Computed values

Calculations on atomic I adsorbed on Ru(0001) precovered with 1.9 (Cp) per nm² (1.59 nm² cell) with rev-vdW-DF2 yield a smallest bond length between I of the adsorbate and Ru of the surface of 2.75 Å.